Formula; Symmetry; System; Theory; Result
CrCuGa2Rh4; P4/mmm, no. 123; under an applied pressure of 10 GPa; DFT-PBEsol; "D(E) averaged from about 0.4 eV below to about 0.4 eV above EF 0.632 states/eV per atom; maximum phonon frequency at Γ (simulation cell) 292.3 1/cm; maximum local spin moment 2.252 μB"
Mg2N2Zn; I4/mmm, no. 139; under an applied pressure of 8 GPa; DFT (r2SCAN); calculated energy band gap 0.53 eV
Hg3S2SnTe2; P3m1, no. 156; under an applied pressure of 6 GPa; DFT-PBEsol; D(E) averaged from about 0.2 eV below to about 0.2 eV above EF 0.209 states/eV per atom
GaLiMgO3; Imm2, no. 44; -; DFT-PBEsol; electron effective mass 0.33 m_0